Computed values

RPBE predicts that an ordered alloy with Re on 1 of 16 Ru sites in ruthenium (P6₃/mmc) (charge-neutral Ru₁₅Re cell with P-6m2 symmetry, under [0001] uniaxial tensile stress, remaining stresses zero) has a true stress at 1% elongation of 5.18 GPa, a true stress at 2.5% elongation of 12.5 GPa, a true stress at 5% elongation of 23.4 GPa, a true stress at 7.5% elongation of 32.5 GPa, a true stress at 8.8% elongation of 36.2 GPa and a true stress at 10% elongation of 39.6 GPa.